PBE gives Al$_{6}$P$_{2}$Sb$_{3}$As (Cm) an energy of mixing from Al3PAs2 and Al3PSb2 in the Cm structure of 9.116 meV/atom.